Crystal  Space group  Case  Functional  Remark  Result
amorphous Si<sub>42</sub>C<sub>10</sub>O<sub>64</sub> cell representing H-free SiOC with 9 at.% C  -  reaction Si-C + NH3 → Si-NH2 + H-C of one molecule with one Si-C bond, at one bond of length 2.05 Å chosen for a low saddle-point energy, nearest neighbours 2 O and 2 C for the attacked Si and 4 Si for the leaving C (at 100°, 101° and 113° relative to the bond)  r²SCAN on r²SCAN+rVV10 geometries  the same calculation in r2SCAN+rVV10 missed its lab check on reaction energies; the glass is a bond-switching model  ΔE<sub>r</sub> with respect to the isolated gas molecule and the empty glass host (exothermic if < 0) -0.19 eV
amorphous InGaZnO4  -  O atom (neighbours Ga at 1.86 Å (which has 4 O), Zn at 1.99 Å (4 O), Zn at 2.03 Å (4 O), In at 2.34 Å (6 O); 2.31 Å from the defect) at interstitial H (charge 0; as H on metal; nearest metals Zn at 1.7 Å, In at 1.9 Å, Ga at 2.8 Å, Zn at 2.8 Å and In at 2.9 Å)  LAK on r²SCAN geometries  a learned potential made the glass; the structure isn't a minimum in HSE06; this form is never the stable one in HSE06  one-third of the trace of the ¹⁷O hyperfine tensor -39.3 MHz; smallest-magnitude ¹⁷O A-tensor principal component -16.0 MHz; ¹⁷O hyperfine principal value (intermediate in magnitude) -16.1 MHz; ¹⁷O HFC tensor principal value of greatest magnitude -85.8 MHz
non-crystalline In-Ga oxide of metal composition In:Ga = 1:5  -  O atom (bonded to 1 In and 2 Ga; 4.00 Å from the defect) at interstitial H (charge -1; as H on metal; nearest metals Ga at 1.7 Å, In at 2.3 Å, Ga at 2.5 Å, In at 2.8 Å and In at 3.1 Å)  r2SCAN meta-GGA  such values missed their lab check; a learned potential made the glass; usually not the lowest form at this charge  ¹⁷O quadrupolar coupling constant C_Q 4.28 MHz; η<sub>Q</sub> 0.51
a-InGaZnO (In:Ga:Zn = 1:3:2)  -  Ga atom (bonded to 5 O at 1.85 to 2.07 Å), defect-free, melt-quenched sample 7  r2SCAN meta-GGA  such values missed their lab check; a learned potential made the glass  quadrupole interaction constant C_Q of the ⁷¹Ga nucleus 5.5 MHz; η<sub>Q</sub> 0.85
atomic H adsorbed on bare CoSi2(111), ending in a Si-Co-Si trilayer  -  areal density of adsorbates: 0.91 nm⁻²  rev-vdW-DF2  not checked against measurements  E<sub>slab</sub>+ads − E<sub>slab</sub> − E<sub>ads</sub>,free -2.89 eV; adsorption energy referenced to half a gas-phase H<sub>2</sub> molecule -0.45 eV
Ir  Fm-3m  P trapped at a vacancy, P next to 12 Ir  r2SCAN meta-GGA  -  nearest P–Ir separation 2.45 Å; off-centre distance of phosphorus from the closest ideal iridium site (vacated) 0.41 Å
gas-phase dissociation C6H5I⁻ → Ph + I⁻  -  parent molecule: iodobenzene  ωB97M-V//ωB97X-D3(BJ)  not checked against measurements  0 K dissociation energy 0.30 eV
amorphous Al<sub>2</sub>O<sub>3</sub> with 7.2 OH/nm²  -  reaction O-H* + APTES → O-Si(OEt)2(C3H8N)* + EtOH (APTES = (3-aminopropyl)triethoxysilane), 10 Pa gas pressure, 1.11 nm² cell  transition-state theory on ωB97M-V//r²SCAN+rVV10  r2SCAN+rVV10 missed its lab check on sticking probabilities; crowded by its periodic images; one patch of a glass that a learned potential made; the slab has a lower form  log10 of the net rate per site in s⁻¹ at 150 °C, ignoring competing reactions -3.4; log10 of the net rate per site in s⁻¹ at 250 °C, ignoring competing reactions -0.5; log10 of the net rate per site in s⁻¹ at 350 °C, ignoring competing reactions 1.5; log10 of the net rate per site in s⁻¹ at 450 °C, ignoring competing reactions 1.6
Σ43 (761)[-111] symmetric tilt grain boundary in bcc Ta  -  -  DFT (PBEsol)  not checked against measurements; may depend on the cell's size  work of separation of the interface 4.50 J m⁻²
SiMe3Cl adsorbed on amorphous HfO2 with 6.7 F per nm²  -  coverage 0.84 per nm², intact  rev-vdW-DF2//r²SCAN+rVV10  not checked against measurements; one small patch, and a learned potential made the glass; the surface is metastable, as it has a lower form  E<sub>slab</sub>+ads − E<sub>slab</sub> − E<sub>ads</sub>,free -0.81 eV
B<sub>2</sub>H<sub>6</sub> adsorbed on H-terminated 4H-SiC(0001), with one H on each top Si atom  -  adsorbed without dissociation, 1.02/nm²  r²SCAN+rVV10  -  net Bader charge of the adsorbate -0.01 e; adsorption-induced vacuum level shift 0.00 eV
single Fe adatom on unpassivated Ti-terminated TiN(111)  -  -  r²SCAN+rVV10  this method missed its lab check on barriers; functionals disagree on its spin; the slab's magnetism may be an artefact  ΔE<sub>hop</sub>, easy direction 0.130 eV
gas-phase reaction W(NMe2)5 → W(NMe2)4 + NMe2  -  -  a collision-limit estimate on ωB97M-V//PBE0-D3(BJ)  not checked against measurements  upper limit of log10 k∞ (k∞ in s⁻¹) at 200 °C -0.7; upper limit of log10 k∞ (k∞ in s⁻¹) at 300 °C 2.9; upper limit of log10 k∞ (k∞ in s⁻¹) at 400 °C 5.3
a-InGaZnO (In:Ga:Zn = 2:1:3)  -  O atom (neighbours Ga at 1.86 Å (which has 3 O), Ga at 1.88 Å (4 O), In at 2.13 Å (5 O), In at 2.49 Å (5 O); 3.24 Å from the defect) at an O vacancy holding one H (charge 0; as H on metal; the missing O was bonded to 1 In and 3 Zn; nearest metals Zn at 1.9 Å, Zn at 2.2 Å, In at 2.2 Å, Zn at 2.4 Å and Zn at 3.2 Å)  HSE06 on r²SCAN geometries  a learned potential made the glass; it may ionize in a larger cell; this form is never the stable one in HSE06  atomic s spin population ρ<sub>s</sub> in the PAW sphere 0.009 electrons; atomic p spin population (PAW sphere) 0.040 electrons
D022 Al<sub>3</sub>V  -  relaxed using the r2SCAN functional  LAK  -  ⟨v<sub>F</sub>⟩ 2.68 ×10⁵ m/s
S adatom on clean NiAl(110)  -  areal density of adsorbates: 1.08 nm⁻²  r²SCAN+rVV10  this method missed its lab check  E<sub>slab</sub>+ads − E<sub>slab</sub> − E<sub>ads</sub>,free -5.09 eV
gas-phase reaction NbEt5 → NbEt4 + Et  -  -  a collision-limit estimate on PBE0-D3(BJ)  not checked against measurements  upper limit of log10 k∞ (k∞ in s⁻¹) at 200 °C 3.3; upper limit of log10 k∞ (k∞ in s⁻¹) at 300 °C 6.4; upper limit of log10 k∞ (k∞ in s⁻¹) at 400 °C 8.6
bulk Ga2O3  C2/m  etch reaction 1/2 Ga2O3(s) + 3 HCl(g) + 2 PMe3(g) → GaCl3(PMe3)2(g) + 1.5 H2O(g)  rev-vdW-DF2//r²SCAN+rVV10  only r2SCAN+rVV10 has a lab check's verdict  overall energy of reaction per atom etched -2.35 eV
the aqueous cleavage of the Si-O bond of Si(OH)3-OSiH3 (a cluster model of SiO2) by water (helped by ethylenediamine)  -  3 further explicit waters, etchant at 1 mol/L, associative path  r²SCAN-D4/SMD//B3LYP-D4  this method missed its lab check  maximum Gibbs energy rise from the reactants or any minimum to a later transition state at 25 °C 53.6 kJ mol⁻¹; log10(k<sub>Eyring</sub>/s⁻¹) per bond at 25 °C with 1 mol/L etchant 3.4
bare Cu(111)  -  reaction BuNH2 → C4H10N* + H* (by N-H scission; BuNH2 = butylamine), 0.88 nm² cell  r²SCAN+rVV10  this method missed its lab check on barriers  transition-state energy relative to the adsorbed state 1.63 eV; apparent activation energy relative to the separated reactants 0.40 eV
0.25 ML O(hcp)/Ru(0001)-(2×2)  -  C atom (bonded to 3 H and C) of intact adsorbed acetic acid, adsorbed at an areal density of 0.99/nm²  r²SCAN+rVV10  -  carbon–hydrogen bond length 1.09 Å; C–C bond length 1.49 Å; z coordinate relative to the highest non-hydrogen atom of the slab without adsorbate 3.3 Å
Y-doped wurtzite Al<sub>0.67</sub>Sc<sub>0.33</sub>N with Y on 16.7% of cation sites  -  cell and ions relaxed to zero stress, one Al<sub>24</sub>Sc<sub>16</sub>Y<sub>8</sub>N<sub>48</sub> SQS cell, single ferroelectric domain  DFT (PBEsol)  the same calculation in r2SCAN+rVV10 missed its lab check  d<sub>33</sub> 59.5 pm/V; d<sub>31</sub> -21.5 pm/V; d<sub>15</sub> -2.5 pm/V; d<sub>33,f</sub> with in-plane substrate clamping, along c 21.82 pm/V
polar o-phase (Pca21) Hf<sub>0.5</sub>Zr<sub>0.5</sub>O<sub>2</sub> (101) film with 8 layers of metal ions and vacuum on both sides  -  P ∥ c, alternating Hf/Zr planes, 1×2 cell, 1 adsorbed F⁻ (+ face) and 1 O → F (− face) per 74 Å²  one-shot HSE06 on r²SCAN+rVV10 orbitals and geometries  this method missed its lab check; the k-mesh can miss a band edge  bulk-based ionization potential (IP) of the positive polar face 7.85 eV; ionization energy (IE) from the bulk VBM at the face with negative polarization charge 8.40 eV
vapor-phase MnCl(CO)<sub>4</sub> splitting into neutral MnCl(CO)<sub>3</sub> and CO fragments  -  -  ωB97M-V//ωB97X-D3(BJ)  not checked against measurements  dissociation energy at 0 K 0.87 eV
Mo  #229  pair of substitutional titanium (replacing molybdenum) and interstitial nitrogen atoms, 108-site supercell, pair separation 1.89 Å, 4 common host neighbors, N coordinated by 5 Mo  PBEsol on rescaled r²SCAN geometries  not checked against measurements; the interaction reaches far, so further shells and periodic images may matter  E<sub>bind</sub> (> 0 attractive, < 0 repulsive) 0.556 eV
otherwise Cl-terminated Si(001)-(2×1)  -  reaction NH3(g) → NH2* + H* (dissociative adsorption) at the two atoms of one dimer (bare Si and bare Si), computational cell spanning 2.36 nm^2  HSE06-D3(BJ)//r²SCAN+rVV10 with a ωB97M-V cluster correction  r2SCAN+rVV10 missed its lab check on barriers  barrier height ΔE‡ referenced to the adsorbed reactant state 1.30 eV; energy of the transition state with respect to the infinitely separated reactants -0.73 eV; reverse barrier height 1.95 eV
non-crystalline In-Zn oxide of metal composition In:Zn = 2:1  -  Zn atom (neighbours O at 1.98, 2.04, 2.06, 2.10 and 2.14 Å; nearest metal Zn at 2.85 Å; 2.65 Å from the defect) at interstitial H (charge +1; as a hydroxyl; nearest metals In at 2.6 Å, In at 2.6 Å, Zn at 2.7 Å, Zn at 2.8 Å and Zn at 3.0 Å)  r2SCAN meta-GGA  such values missed their lab check; a learned potential made the glass; includes a lasting rearrangement of the glass  ⁶⁷Zn NQCC (C_Q) -11.7 MHz; η<sub>Q</sub> 0.26
NO<sub>3</sub>⁻ binding to [Bi(H<sub>2</sub>O)<sub>8</sub>]³⁺ in water (giving [Bi(NO<sub>3</sub>)(H<sub>2</sub>O)<sub>7</sub>]²⁺ + H<sub>2</sub>O)  -  ligand, in any protonation state: nitrate  LC-ωPBE-D3(BJ)/SMD//B3LYP-D4 with no outer waters  the same calculation in ωB97M-V/SMD missed its lab check; the method's mean absolute error on like measurements is 8.8 log units  log stability constant (log₁₀ K) at 25 °C 1.6
HF adsorbed on amorphous Ta2O5 with 4.7 OH per nm²  -  coverage 0.79 per nm², intact  r²SCAN+rVV10  not checked against measurements; one small patch, and a learned potential made the glass; the surface is metastable, as it has a lower form  E<sub>slab</sub>+ads − E<sub>slab</sub> − E<sub>ads</sub>,free -0.91 eV
quartz (SiO<sub>2</sub>)  #154  complex of S replacing O and B replacing Si, charge +2, C1 symmetry, local vibrational mode: the highest of 2  r2SCAN meta-GGA  its lab check passed, but had no case like this  harmonic vibrational frequency shift on substituting ¹⁰B for the defect's ¹¹B 47.0 cm-1
Ca-Hf co-doped wurtzite AlN with 8.33% Ca and 8.33% Hf on the cation sites  -  film orientation (0001), -1% biaxial strain, Al<sub>40</sub>Ca<sub>4</sub>Hf<sub>4</sub>N<sub>48</sub> simulation cell, one quasi-random structure  r²SCAN+rVV10  -  mean Z*<sub>⊥</sub>(N), perpendicular to c -2.62 e; mean Z*<sub>∥</sub>(N), parallel to c -2.78 e
gas-phase dissociative ionization e⁻ + SiH2=NH → SiH2N⁺ (rearranged) + H + 2 e⁻  -  parent molecule: silanimine  B2GP-PLYP-D3(BJ)//ωB97X-D3(BJ)  not checked against measurements  thermodynamic threshold energy at 0 K 11.64 eV